Calculated properties

crystal	space group	functional	C33 [GPa]	C44 [GPa]	ν (Hill average)	polycrystalline longitudinal elastic wave velocity v_l [km/s]	isotropic aggregate V_S [km/s]	elastic Debye temperature θ_D [K]
Mg₂La₂Sb₂C	I4/mmm	r²SCAN	100.7	26.59	0.228	4.471	2.654	298.3